DFT results

At the DFT-PBEsol level, CoMg in #227 shows a fully quasi-harmonic average linear thermal expansivity at 300 K using the PBEsol functional of 16.6 10⁻⁶/K and a PBEsol share of the thermal expansion from γ > 0 modes offset by γ < 0 modes at 300 K of 0.00 %.

At the DFT-r2SCAN level, Y₃ONS₂ in #12 shows a calculated E_gap of 2.59 eV.